Calculated properties

We ran r2SCAN meta-GGA on KGdS4 in P4/nbm and found that its total magnetic moment per atom is 0.0 μB per atom.